Q: What does r²SCAN give for Ag2ZnSnS3Te [Cm] (Cm-type order, 100% pairs of dissimilar atoms)?
A: The volume is 24.8 Å³/atom.

Task: estimate the r²SCAN result for V6GeSn [Pm-3] (at p = 6 GPa).
Answer: DOS within ~0.2 eV of EF 1.477 states/eV per atom

Task: estimate the PBEsol result for TiNb [Pmmn].
Answer: Debye temperature (elastic) 196.1 K
In the lab, Ti0.5Nb0.5 (alloy, Im-3m) shows a Debye temperature of 236 K (calorimetric, read from smoothed curve through measured data, low-temperature specific heat).

Q: What does HSE06 give for InGa6As7 [R3m]?
A: The volume is 23.6 Å³/atom.